crystal, space group, case, functional, mean shielding of ²³Na [ppm], spread of ²³Na's shielding between its sites [ppm]
Na2PdTeS, Cm, element: Na, r2SCAN-L, 537.9, 6